Crystal & Case & Functional & Remark & NQCC C_Q for ¹⁷O [MHz] \\
\hline
a-GaZnO (Ga:Zn = 1:2) & O atom (bonded to 1 Ga and 3 Zn at 1.92 to 2.03 Å), no defects, quench #5 & LAK on r2SCAN geometries & such values missed their lab check; a learned potential made the glass & 1.73 \\